Formula; Symmetry; Method; Mean Fermi velocity ⟨vF⟩ [10⁵ m/s]
PtNiGeSi; P4mm; PBE; 6.434